Computed values

SbPS4 in P-1, no. 2 by r2SCAN, of the electrons alone → optical anisotropy Δn 0.824, refractive index n 2.605